DFT results

Within HSE06, on r2SCAN's cells, cubic TlMgI$_3$ [Pm-3m] is found to have a pressure coefficient of the HSE06 band gap of 101.4 meV per GPa.
monoclinic Cs$_2$AgF$_5$ [C2/m] was studied in HSE06, on r2SCAN's cells, where its pressure coefficient of the HSE06 band gap equals 72.2 meV per GPa.
Within HSE06, on r2SCAN's cells, cubic Cs$_2$Te [Fm-3m] is found to have a pressure coefficient of the HSE06 band gap of 163.8 meV per GPa.
Within HSE06, on r2SCAN's cells, tetragonal LiCuO [I4/mmm] is found to have a pressure coefficient of the HSE06 band gap of -30.5 meV per GPa.
Within HSE06, on r2SCAN's cells, tetragonal Ca$_2$HgAs$_2$ [I4/mmm] is found to have a pressure coefficient of the HSE06 band gap of -106.0 meV per GPa.
rhombohedral LiN$_3$ [R-3m] was studied in HSE06, on r2SCAN's cells, where its pressure coefficient of the HSE06 band gap equals -62.7 meV per GPa and its derivative of the HSE06 energy gap with respect to the logarithm of the volume equals 2.35 eV.
Within HSE06, on r2SCAN's cells, cubic Na$_3$LaO$_3$ [Pm-3m] is found to have a pressure coefficient of the HSE06 band gap of -16.1 meV per GPa and a derivative of the HSE06 energy gap with respect to the logarithm of the volume of 1.27 eV.
Within HSE06, on r2SCAN's cells, tetragonal Cs$_2$HgCl$_4$ [I4/mmm] is found to have a pressure coefficient of the HSE06 band gap of -251.9 meV per GPa.
orthorhombic K$_2$MgSn [Cmcm] was studied in HSE06, on r2SCAN's cells, where its pressure coefficient of the HSE06 band gap equals 165.0 meV per GPa.
cubic K$_3$AcO$_3$ [Pm-3m] was studied in HSE06, on r2SCAN's cells, where its pressure coefficient of the HSE06 band gap equals -17.2 meV per GPa and its derivative of the HSE06 energy gap with respect to the logarithm of the volume equals 1.05 eV.
cubic Rb$_2$ScGaCl$_6$ [Fm-3m] was studied in HSE06, on r2SCAN+rVV10's cells, where its pressure coefficient of the HSE06 band gap equals -277.3 meV per GPa.